DFT results

| Crystal | Symmetry | Functional | Bulk modulus [GPa] |
|---|---|---|---|
| InZr2 | P63/mmc | MACE-MPA-0 (machine-learned potential) | 98 |